CuPt-ordered InGaAs2 (R3m), (11-20) surface, 8.3 Å film; DFT (PBEsol); electron affinity χ 4.0 eV
CdTeMoO₆ (P4̄2₁m), two-dimensional (2D) nanosheet, 1-layer-thick film; HSE06@PBE; electron affinity χ 4.2 eV